According to TASK, D019 MoRh3 (remark: not checked against measurements) has a ballistic conductance per area (across the (0001) plane) of 0.873 ×10¹⁵ S/m², a ballistic conductance per area (across the (10-10) plane) of 0.764 ×10¹⁵ S/m², a ballistic conductance per area (across the (11-20) plane) of 0.769 ×10¹⁵ S/m², a ballistic conductance per area (across the (10-11) plane) of 0.896 ×10¹⁵ S/m² and a ballistic conductance per area (mean over all planes) of 0.848 ×10¹⁵ S/m².
According to DFT-PBEsol, CaPdIn4 in Cmcm (at the r2SCAN equilibrium geometry, lattice constants ordered a < c < b) has a ballistic conductance per area (across the (111) plane) of 0.505 ×10¹⁵ S/m².